## C-type Y2O3, complex formed by a hafnium-on-yttrium substitution and a nitrogen-on-oxygen substitution, q = +1, S = 1/2, 6-fold coordinated Y site with a mean O–Y distance of 2.28 Å, approximate C1 symmetry
DD-PBE0 on HSE06 geometries results
net spin on all the Hf atoms: -0.02 electrons
net spin on all the N atoms: 0.86 electrons
net spin on all the O atoms: 0.13 electrons
net spin on all the Y atoms: 0.03 electrons

## α-quartz SiO2, complex formed by a hafnium-on-silicon substitution and a zirconium-on-silicon substitution, charge state +1, total spin 1/2, approximate point group C1
PBEsol on HSE06 geometries results
net spin on all the Hf atoms: 0.00 electrons
net spin on all the O atoms: 1.02 electrons
net spin on all the Si atoms: 0.00 electrons
net spin on all the Zr atoms: -0.02 electrons

## HfSiO4 (space group I41/amd), complex formed by a titanium-on-hafnium substitution and a silicon monovacancy, defect charge -1, electron spin 1/2, point symmetry close to C_2v
HSE06 hybrid DFT results
net spin on all the Hf atoms: -0.02 electrons
net spin on all the O atoms: 1.02 electrons
net spin on all the Si atoms: 0.00 electrons
net spin on all the Ti atoms: 0.00 electrons

## HfZrO4 (space group Pc), complex formed by a silicon-on-hafnium substitution and interstitial oxygen, polar orthorhombic phase, alternating Hf/Zr (001) layers, charge state +1, S = 1/2, approximately C1 symmetry
PBEsol on HSE06 geometries results
remark: this charge is never the stable one
net spin on all the Hf atoms: 0.01 electrons
net spin on all the O atoms: 0.99 electrons
net spin on all the Si atoms: 0.00 electrons
net spin on all the Zr atoms: 0.00 electrons

## m-HfO2, complex formed by a sulfur-on-oxygen substitution and an yttrium-on-hafnium substitution, q = 0, S = 1/2, 3-fold coordinated O site with a mean Hf–O distance of 2.08 Å, approximate C1 symmetry
HSE06 hybrid DFT results
remark: this charge is never the stable one
net spin on all the Hf atoms: 0.00 electrons
net spin on all the O atoms: 0.42 electrons
net spin on all the S atoms: 0.56 electrons
net spin on all the Y atoms: 0.02 electrons